First-principles data

Crystal	Theory	Ta-N bond length in the transition state (breaking bond) [Å]	Imaginary frequency of the transition state (magnitude, rigid slab) [cm^-1]	Total net Bader charge of the adsorbed species in the TS geometry [e]	Zero-point energy correction to the forward activation energy [eV]
reaction Ta(N(CH3)2)2* → Ta(N(CH3)2)* + N(CH3)2* on N-terminated ε-TaN(10-11)	rev-vdW-DF2	3.38	44	-0.46	-0.01